Task: estimate the optB88-vdW//r2SCAN+rVV10 result for the reaction Ru(EtCp)2 → C14H17Ru* + H* (by C-H scission, and then H2O leaves to the gas; Ru(EtCp)2 = bis(ethylcyclopentadienyl)ruthenium) at a full inhibitor layer of acetylacetone (enol) (bound by Hacac + OH* → C5H7O2* + H2O; 2.8 per nm²), less one molecule per cell, on Cu2O(100) with 5.6 bridging OH per nm² (a model of copper's native oxide) (1.43 nm² cell) (remark: not checked against measurements).
Answer: saddle-point energy relative to the isolated reactants 0.44 eV, energy barrier with respect to the adsorbed state 1.55 eV, transition-state destabilization by the inhibitor (positive if raised), inhibited minus uninhibited surface at their respective best sites -0.05 eV, E(adsorbed products) − E(separated reactants) -0.49 eV and energy of the separated products relative to the separated reactants -0.21 eV

Task: estimate the ωB97X-D3(BJ) result for the gas-phase GeCl4 + CH3 → GeCl3 + CH3Cl abstraction transition state (doublet PES).
Answer: interatomic distance R(Ge-Cl) of the cleaving bond 2.33 Å, bond order (Mayer) of the Ge–Cl bond undergoing cleavage 0.75, forming C–Cl bond length 2.07 Å and C–Cl Mayer bond order (forming bond) 0.50

Q: What does TASK on r2SCAN geometries give for InGaZnO4 in the R3m structure with 11.1% W occupancy of the In positions (dopant density 1.4×10²¹ cm⁻³) (crystalline, separate Ga and Zn layers, periodic dopants (q = 0, site sym. m), undoped r2SCAN cell, w/o SOC) (remark: not checked against measurements; dopant states pin the Fermi level, so the carrier count is an estimate)?
A: The EF − EC (rigid-band approximation, undoped host at the same electron concentration) is 0.459 eV and the DOS at the Fermi level in the rigid-band approximation (undoped host, same electron density) is 8.4e+20 per eV per cm³.

Q: What does RPBE//rev-vdW-DF2 give for the elementary step cyclo[CH2CH2CH2CH2CH]* → cyclo[CH2CH2CH2CHCH]* + H* on the Al/Ir-terminated IrAl(110) surface?
A: The activation energy from the adsorbed reactant is 0.67 eV.